Calculated properties

r²SCAN gives Co1 Mg1 Ni3 O8 in No. 166 ((112̄0) biaxial strain, ε = +3%) a lattice constant a of 5.678 Å, a lattice constant c of 14.96 Å, a density of 4.722 g/cm³, a mean distance to the nearest neighbour of 1.898 Å, a shortest distance from Mg to its first shell of neighbours of 2.165 Å and a longest distance from Mg to its first shell of neighbours of 2.211 Å.
r²SCAN gives As1 Mo1 P1 Ta1 in No. 44 (under uniaxial strain of +0.75% in the [100] direction) a lattice constant a of 3.334 Å, a lattice constant b of 3.367 Å, a lattice constant c of 11.38 Å, a density of 9.956 g/cm³, a mean distance to the nearest neighbour of 2.510 Å and a shortest distance from Ta to its first shell of neighbours of 2.528 Å.